Computed values

borosilicate glass (BSG) with 4 B atoms per 15 Si atoms (Si<sub>30</sub>B<sub>8</sub>O<sub>72</sub> cell), one HF molecule / rev-vdW-DF2 on r²SCAN+rVV10 geometries (remark: not checked against measurements; the glass is a bond-switching model) / solution energy E<sub>sol</sub> at the lowest-energy site (gas-phase reference, negative = bound, median over 5 simulation cells) -0.48 eV
Si-rich hydrogenated amorphous silicon nitride (a-SiN:H, 13 at.% H, Si<sub>52</sub>N<sub>56</sub>H<sub>16</sub> supercell), one HF molecule / rev-vdW-DF2 on r²SCAN+rVV10 geometries (remark: not checked against measurements; the glass is a bond-switching model; for the intact gas, which may also react with the glass) / solution energy E<sub>sol</sub> at the lowest-energy site (gas-phase reference, negative = bound, median over 5 simulation cells) -0.60 eV